Calculated properties

Task: estimate the r²SCAN result for K2TcOF4 (#123).
Answer: magnetic moment per atom 0.38 μB/atom

Q: What does r²SCAN+D4 give for H3Cl3O2 (#8)?
A: The magnetic moment per atom is 0.00 μB/atom.